Simulation summary

| Crystal | Symmetry | Case | Method | Remark | Result | expt. |
|---|---|---|---|---|---|---|
| alpha-WB | - | - | HSE06 | - | near-Fermi-level density of states (DOS, window half-width ≈ 0.2 eV) 0.243 states/eV per atom; modulus of rigidity (Hill average) 231.7 GPa; VRH Young's modulus 575.8 GPa; elastic stiffness c11 620.6 GPa; elastic stiffness c12 242.4 GPa; elastic stiffness c13 245.6 GPa | WB (β, orthorhombic Bf CrB-type, Cmcm): Young's modulus = 608 GPa |
| Co2AgGe4 | R-3m, rhombohedral | - | LAK | - | near-Fermi-level density of states (DOS, window half-width ≈ 0.2 eV) 0.406 states/eV per atom | - |
| Ag2NiAl4 | R-3m, rhombohedral | - | PBEsol | - | near-Fermi-level density of states (DOS, window half-width ≈ 0.2 eV) 0.283 states/eV per atom; modulus of rigidity (Hill average) 34.85 GPa; VRH Young's modulus 94.89 GPa; elastic stiffness c11 174.8 GPa; elastic stiffness c12 98.28 GPa; elastic stiffness c13 71.00 GPa | - |
| PtFePdNi | P2/m, monoclinic | - | PBEsol | - | near-Fermi-level density of states (DOS, window half-width ≈ 0.2 eV) 0.977 states/eV per atom; avg. Fermi velocity vF 3.064 10⁵ m/s; spin polarization around the Fermi energy -62.26 %; modulus of rigidity (Hill average) 94.35 GPa; VRH Young's modulus 248.2 GPa; largest on-site spin moment 3.082 μ_B | - |
| CmSi2 | I4_1/amd, tetragonal | - | HSE06 | doubtful: it relaxed to a cell whose proportions differ from the given one's by over 8% | near-Fermi-level density of states (DOS, window half-width ≈ 0.2 eV) 0.351 states/eV per atom; spin polarization around the Fermi energy -2.16 %; largest on-site spin moment 6.848 μ_B | - |
| Nb8Co | Fmmm, orthorhombic | 4 GPa | HSE06 | - | near-Fermi-level density of states (DOS, window half-width ≈ 0.2 eV) 0.814 states/eV per atom; spin polarization around the Fermi energy 6.24 %; largest on-site spin moment 1.868 μ_B | - |
| TiCo2As2 | P-3m1, trigonal | - | r²SCAN+rVV10 | - | near-Fermi-level density of states (DOS, window half-width ≈ 0.2 eV) 0.738 states/eV per atom | - |
| RuI3 | P63/mcm | +1.5% shear strain between [0001] and [1-100] | HSE06+D3(BJ) | doubtful: the cells may be in different spin or electronic states, so their differences needn't come from the stated change | near-Fermi-level density of states (DOS, window half-width ≈ 0.2 eV) 0.160 states/eV per atom | - |
| CaMgGa4 | P6/mmm | on the lattice of SrMgGa4 | SCAN+rVV10 | - | near-Fermi-level density of states (DOS, window half-width ≈ 0.2 eV) 0.391 states/eV per atom | - |
| CrV2MoN4 | P-3m1, trigonal | (0001) biaxial strain, ε = -1% | SCAN+rVV10 | - | near-Fermi-level density of states (DOS, window half-width ≈ 0.2 eV) 0.333 states/eV per atom; energy relative to the unstrained structure 4.371 meV per atom; average of the two in-plane principal stresses (tension taken as positive) -8.314 GPa | - |
| BaPd2As2 | C2/m, monoclinic | 3 GPa | HSE06 | doubtful | near-Fermi-level density of states (DOS, window half-width ≈ 0.2 eV) 0.351 states/eV per atom | - |
| TiBiO3 | Pm-3m | - | r²SCAN+SOC | - | near-Fermi-level density of states (DOS, window half-width ≈ 0.2 eV) 0.616 states/eV per atom | - |
| MoAu4 | I4/mmm, tetragonal | - | vdW-DF-cx | - | near-Fermi-level density of states (DOS, window half-width ≈ 0.2 eV) 0.446 states/eV per atom | - |
| Ce2CN2O2 | P-3m1, trigonal | constrained to the Yb2CN2O2 lattice | PBEsol | - | near-Fermi-level density of states (DOS, window half-width ≈ 0.2 eV) 1.410 states/eV per atom; spin polarization around the Fermi energy 78.21 %; largest on-site spin moment 0.820 μ_B | - |
| β-W-type Nb3In | - | (001) biaxial strain, ε = -1% | MS0 | - | near-Fermi-level density of states (DOS, window half-width ≈ 0.2 eV) 1.406 states/eV per atom; energy relative to the unstrained structure 3.337 meV per atom; average of the two in-plane principal stresses (tension taken as positive) -2.763 GPa | - |
| Lu3ScGe4 | Cm, monoclinic | under biaxial strain of +2% in the (010) plane, other dimensions fixed | PBEsol | - | near-Fermi-level density of states (DOS, window half-width ≈ 0.2 eV) 0.453 states/eV per atom; energy relative to the unstrained structure 10.88 meV per atom; average of the two in-plane principal stresses (tension taken as positive) 4.133 GPa | - |